Calculated properties

Formula	Space group	Method	Remark	Total magnetic moment per atom [μB/atom]
Ca3Al4O9	Cmm2	HSE06	-	0.00
Bi7Cu11Sb5S23	Pm	r²SCAN	-	0.00
CaZr22MoO24N16	Pm	r2SCANh	-	0.00
BiCuW2O8	P2/c	HSEsol	-	0.00
V2W3O14	P1	r2SCAN+D4	-	0.00
LiLu2CuSe4	R3m	r2SCAN+rVV10	-	0.00
Ag2Hg2SiSe3S2	P21	r²SCAN	-	0.00
TiV3Ni12	P4/mmm	r²SCAN	-	0.00
Zn3Ge5Re4O6N10	R3m	r²SCAN	-	0.00
YB2C	Pbam	r²SCAN	-	0.00
CdCoS2	I-42d	r2SCAN+rVV10	-	0.00
V4SiSb2	I4/mcm	r²SCAN	-	0.00
Pr3Si2B15	Pmma	PBEsol	4f moments left out	0.00
La6Hf10SnSe6S20	C2/m	r²SCAN	-	0.00
LiMnO4	C2/m	r2SCAN+rVV10	-	0.00
ScAu2Ga	Amm2	r²SCAN	-	0.00
Ag4SnGe3P4H12I8Br4	P1	HSE06	-	0.00
AlAsI4Br2	P-1	r2SCAN+rVV10	-	0.00
LiMgMnV6O12	Imma	HSE06	the magnetic order is undecided	0.29
Sc2TiN3	P4/nmm	LAK	-	0.00
BaAcSiO3N	P21/c	r²SCAN	-	0.00
BaZn3Al2	Cmcm	r²SCAN	-	0.00
CaMgW2O8	P21/c	HSE06	-	0.00
Y6Pd16Ga7	Fm-3m	r²SCAN	-	0.00
Li11Ti5O16	P-1	r²SCAN	-	0.00
Th	Fm-3m	r²SCAN	-	0.00
NaMg2AlO4	Pmn21	HSE06	-	0.00
TlGaSiSe4	I222	r2SCAN+rVV10	-	0.00
Ca3Al2P4	C2/c	r²SCAN	-	0.00
Cu4ZnSi2S7	Cc	HSE06	-	0.00
Mg3Ga4Al2Te12	P1	r²SCAN	-	0.00
dhcp La	-	r2SCAN+rVV10	-	0.00